Computed values

amorphous InGaZnO4 (cooled at 3 K/ps), O atom (bonded to 2 In, 1 Ga and 1 Zn; 3.07 Å from the defect) at an O vacancy holding one H (charge -1; as H on metal; the missing O was bonded to 2 In, 1 Ga and 1 Zn; nearest metals In at 1.3 Å, In at 2.1 Å, Ga at 2.3 Å, Zn at 2.7 Å and Ga at 3.4 Å) by LAK on r2SCAN geometries (remark: such values missed their lab check; a learned potential made the glass; metals trap two of the electrons, and in HSE06 such forms are almost never as stable as charge +1) => NQCC C_Q for ¹⁷O -2.83 MHz